DFT results

formula, case, functional, remark, reaction barrier referenced to the separately adsorbed reactants [eV]
*CHCH₂OH + *O → *CCH₂OH + *OH on Ru(0001), -, optB88-vdW//rev-vdW-DF2, the same calculation in rev-vdW-DF2 missed its lab check, 1.54
reaction Rh(C2H4)2(acac)* + O* → Rh(C2H4)2* + CH3C(O)2CHC(CH3)O* on Rh(111), acac: acetylacetonate, rev-vdW-DF2, "this method missed its lab check; only an estimate, as no saddle converged", 1.57
the reaction MoCl5* + Al* → MoCl4* + AlCl* on Mo(321), -, r2SCAN+rVV10//rev-vdW-DF2, "the same calculation in rev-vdW-DF2 missed its lab check; the barrier may be far too high, as the path may not begin at the reactant's lowest pose", 0.96
hfac* + HCOOH* → Hhfac* + HCOO* on Ir(111), "Hhfac: hexafluoroacetylacetone (enol), hfac: hexafluoroacetylacetonate", r2SCAN+rVV10//rev-vdW-DF2, the same calculation in rev-vdW-DF2 missed its lab check; a lower minimum lies just before the saddle, 0.00